Q: What does RPBE//rev-vdW-DF2 give for Al(CH3)2Cl* + CuCl* → Al(CH3)2Cl2* + Cu* on Al/Cu-terminated η2-CuAl(001) (b < c < a setting)?
A: The activation barrier with respect to the separately adsorbed reactants is 1.16 eV.

Task: estimate the RPBE//rev-vdW-DF2 result for the reaction Rh(acac)(cod)* + O* → Rh(CH3C(O)CHC(CH2)O)(cod)* + OH* on Rh(100) (acac: acetylacetonate, cod: 1,5-cyclooctadiene).
Answer: activation barrier with respect to the separately adsorbed reactants 1.03 eV

Task: estimate the optB88-vdW//rev-vdW-DF2 result for the reaction H2* + Cl* → HCl* + H* on Si-terminated Mo3Si(110) precovered with 8.9 Cl per nm² (1.35 nm² cell) (remark: the same calculation in rev-vdW-DF2 missed its lab check on clean surfaces' barriers; the layer rearranges into a higher form than its reference, and a lower one may exist; the barrier may be too low, as DFT didn't follow the whole path).
Answer: activation barrier with respect to the separately adsorbed reactants 0.91 eV and reverse Ea relative to isolated adsorbed products 1.37 eV

Task: estimate the r2SCAN+rVV10//rev-vdW-DF2 result for the reaction Ru(acac)2(CO)2* + O* → Ru(acac)2(CO)* + CO2* on Ru(0001) precovered with 7.5 O per nm² (1.59 nm² cell, acac: acetylacetonate) (remark: the same calculation in rev-vdW-DF2 missed its lab check on clean surfaces' barriers; only an estimate, as no saddle converged).
Answer: activation barrier with respect to the separately adsorbed reactants 1.93 eV

Q: What does rev-vdW-DF2 give for the reaction ZrF4* + AlH3* → AlH3F* + ZrF3* on Al-terminated D023-ZrAl3(110) (remark: this method missed its lab check)?
A: The activation barrier with respect to the separately adsorbed reactants is 1.28 eV.

Task: estimate the RPBE//rev-vdW-DF2 result for the reaction H2O* + Cl* → HCl* + OH* on Mo(321) precovered with 7.2 Cl per nm² (1.11 nm² cell).
Answer: activation barrier with respect to the separately adsorbed reactants 0.86 eV and reverse Ea relative to isolated adsorbed products 0.45 eV

Task: estimate the r2SCAN+rVV10//rev-vdW-DF2 result for the surface step Pt(CH2CHCH2)* + O* → Pt* + CH2CH(CH2)O* on a Pt(111) surface (remark: the same calculation in rev-vdW-DF2 missed its lab check; the saddle has no imaginary mode on a rigid slab; the saddle is only one stage's, and another may be higher; the barrier may be too low, as DFT didn't follow the whole path; DFT didn't follow the whole path).
Answer: activation barrier with respect to the separately adsorbed reactants 2.16 eV

Task: estimate the r2SCAN+rVV10//rev-vdW-DF2 result for the reaction Cu(P(CH3)3)(Cp)* + H* → Cu(P(CH3)3)* + CpH* on Al-terminated θ-CuAl2(001) precovered with 16.4 H per nm² (1.83 nm² cell) (remark: the same calculation in rev-vdW-DF2 missed its lab check on clean surfaces' barriers; the surface itself rearranges; the layer rearranges into a higher form than its reference, and a lower one may exist; the barrier may be too high, as the path starts above the reactants' lowest state; may include a further rebuilding of the surface; DFT didn't follow the whole path).
Answer: activation barrier with respect to the separately adsorbed reactants 1.09 eV